Simulation summary

With r2SCAN, we obtain for Ca5Al9 (R-3m) a unscreened plasma energy of free electrons of 3.40 eV, a least unscreened plasma energy over polarisations of 1.98 eV, a lowest plasmon of 12.79 eV, a plasmonic quality −ε1/ε2 at 633 nm of 0.03, a sunlight absorbed by an opaque piece of 38 % and a daylight through a 10 nm film of 19 %.